bare Pt(111), surface Pt atom (bonded to H and 9 Pt; level with the adsorbate-free surface's top heavy atom; one of 3 alike) beside the adsorbed product of the step GeH4 → GeH3* + H*, coverage 0.94 per nm² by r²SCAN on r²SCAN+rVV10 geometries (remark: the program warned about the relaxation's electronic state; the product may have lower forms) -> Pt Bader charge (ground state) -0.03 e, final-state partial charge on Pt from Bader analysis, including the charge of the core hole 0.03 e